Crystal & System & Functional & net dipole moment [D] & Minimum harmonic wave number [cm⁻¹] & ⟨Ga–O⟩ [Å] & ⟨Ga–N⟩ [Å] & ⟨Ga–C⟩ [Å] \\
\hline
gaseous Ga(C9H11F6N2O)(Me)2 (C9H11F6N2O has SMILES CN(C)CCN=C(C=C([O-])C(F)(F)F)C(F)(F)F) & from the crystal with space group P21/c, 4 formula units per primitive cell, hypothetical packing copied from the In analogue, an ordered model of a disordered crystal & rev-vdW-DF2 & 6.96 & 19 & 2.126 & 2.248 & 1.973 \\